[full matrix elements in PBEsol, on HSE06's bands] WMo2Se2S4 in P3m1, no. 156, carriers: holes: μh from full matrix elements = 780 cm² V⁻¹ s⁻¹
[full matrix elements in PBEsol, on HSE06's bands] CdZnSi2As2P2 in P1, no. 1, carriers: holes: μh from full matrix elements = 380 cm² V⁻¹ s⁻¹
[full matrix elements in PBEsol, on HSE06's bands] GaSiAsSe in P-3m1: μh from full matrix elements = 270 cm² V⁻¹ s⁻¹
[full matrix elements in PBEsol, on HSE06's bands] BeSiSb2 in I-42d, no. 122, carriers: holes: μh from full matrix elements = 1600 cm² V⁻¹ s⁻¹
[full matrix elements in PBEsol, on HSE06's bands] ZrPtSi in F-43m, no. 216, carriers: holes: μh from full matrix elements = 130 cm² V⁻¹ s⁻¹
[full matrix elements in PBEsol, on HSE06's bands] AgAlSi2As4 in I-4, no. 82, carriers: holes: μh from full matrix elements = 210 cm² V⁻¹ s⁻¹